Simulation summary

## K2Li2ThS4(010) slab (#12), 4.1 Å thick
GAM results
remark: doubtful: it includes the strain energy of another functional's geometry
surface energy per unit area: 0.38 J m⁻²

## ordered Mg0.2Cd0.4Hg0.4Te(11-20) slab (#160), 9.2 Å thick
MS1 results
remark: doubtful: it includes the strain energy of another functional's geometry
surface energy per unit area: 0.21 J m⁻²

## BaCu2Se2 (P-3m1), (11-20) surface, 8.3 Å film
MS-B86bl results
remark: doubtful: it includes the strain energy of another functional's geometry
surface energy per unit area: 0.15 J m⁻²

## Rh3In4(10-11) slab (#166), 11.5 Å thick
hybrid DFT (HSE06) results
remark: doubtful: it includes the strain energy of another functional's geometry
surface energy per unit area: 1.39 J m⁻²

## Ba2AgAuAs2(11-20) slab (#187), 4.5 Å thick
hybrid DFT (HSE06) results
remark: doubtful: it includes the strain energy of another functional's geometry
surface energy per unit area: 0.64 J m⁻²

## Ru4Pt (P63/mmc), (10-10) surface, 9.4 Å film
r²SCAN+rVV10+SOC results
remark: doubtful: it includes the strain energy of another functional's geometry
surface energy per unit area: 3.23 J m⁻²

## TiPt8(100) slab (#139), 8.3 Å thick
DFT (PBEsol) results
surface energy per unit area: 2.53 J m⁻²

## Li2SiO3(110) slab (#36), 14.0 Å thick
DFT (PBEsol) results
surface energy per unit area: 0.98 J m⁻²

## Rh4Pt5Zn(101) slab (#123), 5.4 Å thick
MACE-MPA-0 (machine-learned potential) results
surface energy per unit area: 1.78 J m⁻²

## Hf4NiSn(101) slab (#124), 6.3 Å thick
SevenNet-0 (machine-learned potential) results
surface energy per unit area: 1.43 J m⁻²

## MgHfNiZn (F-43m), (110) surface, 6.7 Å film
vdW-DF-cx results
remark: doubtful: it includes the strain energy of another functional's geometry
surface energy per unit area: 1.97 J m⁻²

## Nb2RuAl3(10-10) slab (#194), 4.5 Å thick
DFT (PBEsol) results
surface energy per unit area: 2.01 J m⁻²

## AlB3As4(11-20) slab (#160), 5.2 Å thick
DFT (PBEsol) results
surface energy per unit area: 1.09 J m⁻²

## Ir4Rh3(001) slab (#139), 13.3 Å thick
DFT (PBEsol) results
surface energy per unit area: 2.73 J m⁻²

## V2Sn (I4/mmm), (100) surface, 4.8 Å film
DFT (r2SCAN) results
surface energy per unit area: 2.06 J m⁻²

## W5Ag(100) slab (#65), 9.1 Å thick
HISS results
remark: doubtful: it includes the strain energy of another functional's geometry
surface energy per unit area: 3.15 J m⁻²

## Ba3GeO(100) slab (#62), 7.5 Å thick
DFT (PBEsol) results
surface energy per unit area: 0.39 J m⁻²

## Zr8Si (I4/mmm), (001) surface, 8.4 Å film
PET-OMat-S (machine-learned potential) results
surface energy per unit area: 1.40 J m⁻²

## hexagonal LaH3O3 (P63/m), (0001) surface, 9.5 Å film
DFT (PBEsol) results
surface energy per unit area: 0.62 J m⁻²

## Zr2Ti3Ni2(110) slab (#12), 14.3 Å thick
hybrid DFT (HSE06) results
remark: doubtful: it includes the strain energy of another functional's geometry
surface energy per unit area: 2.36 J m⁻²

## Ti4MnBi2(100) slab (#140), 10.4 Å thick
DFT (r2SCAN) results
remark: doubtful: it includes the strain energy of another functional's geometry
surface energy per unit area: 1.36 J m⁻²

## SnAu(110) slab (#221), 12.3 Å thick
PET-MAD-S 1.6 (machine-learned potential) results
surface energy per unit area: 0.44 J m⁻²

## Ti2SnN(11-20) slab (#160), 6.1 Å thick
DFT (PBEsol) results
surface energy per unit area: 1.78 J m⁻²

## Pd5Cu4(110) slab (#139), 11.4 Å thick
DFT (r2SCAN) results
surface energy per unit area: 1.67 J m⁻²

## ordered Sn0.8Ge0.2Te(100) slab (#79), 14.7 Å thick
hybrid DFT (HSE06) results
surface energy per unit area: 0.20 J m⁻²

## Mn3P(100) slab (#82), 8.8 Å thick
hybrid DFT (HSE06) results
remark: doubtful: it includes the strain energy of another functional's geometry
surface energy per unit area: 0.96 J m⁻²

## V4GaGeC2(11-20) slab (#187), 4.4 Å thick
HSE12 results
remark: doubtful: it includes the strain energy of another functional's geometry
surface energy per unit area: 2.44 J m⁻²

## Ba3Cu2O6(101) slab (#139), 11.5 Å thick
DFT (PBEsol) results
surface energy per unit area: 0.68 J m⁻²

## MgVN2(11-20) slab (#166), 8.7 Å thick
SevenNet-0 (machine-learned potential) results
surface energy per unit area: 1.18 J m⁻²

## Ca4ZrPd5(110) slab (#123), 9.7 Å thick
hybrid DFT (HSE06) results
remark: doubtful: it includes the strain energy of another functional's geometry
surface energy per unit area: 0.80 J m⁻²

## ordered Ba2Si0.5Ge0.5(11-20) slab (#166), 13.9 Å thick
DFT (r2SCAN) results
surface energy per unit area: 0.50 J m⁻²

## ordered In0.5Ga1.5NAs(11-20) slab (#160), 9.1 Å thick
DFT-LDA results
remark: doubtful: it includes the strain energy of another functional's geometry
surface energy per unit area: 0.10 J m⁻²